Simulation summary

1. TiNi6Ge6 (P6/mmm): PET-OMat-S (machine-learned potential) mean atomic volume 13.3 Å³/atom
2. CrNiSn (F-43m): PET-OMat-S (machine-learned potential) (remark: not the ground state) lowest zone-center optical phonon frequency (negative if imaginary) 180.1 cm-1
3. orthorhombic Cu$_5$Mo (Cmmm): EAM (force field) (remark: doubtful: it relaxed to a cell whose proportions differ from the given one's by over 8%) lowest zone-center optical phonon frequency (negative if imaginary) 39.99 cm-1
4. Hg3Zn4Te7 (Cm): HSE06 θ$_D$ from the mean sound velocity 184.4 K